Simulation summary

We ran LDA on In3 Mn1 Sr1 (#221) (+2% uniaxial strain along [001], other dimensions held) and found that its total magnetic moment per atom is 0.0 μ_B/atom.

We ran PBEsol on Fe1 Mn3 Ni3 (#160) (+1.6% uniaxial strain along [0001]) and found that its atomic volume is 10 A^3/atom.

We ran MS2 on Ba1 La1 O6 Ru2 (#123) (on the lattice of BaLaFe2O6) (remark: doubtful: the cells may be in different spin or electronic states, so their differences needn't come from the stated change) and found that its DOS within ~0.2 eV of EF is 0.804 states/eV per atom.

We ran MS0 on Bi1 In1 (#225) and found that its DOS within ~0.2 eV of EF is 0.607 states/eV per atom and its mean Fermi speed is 11.46 10⁵ m/s.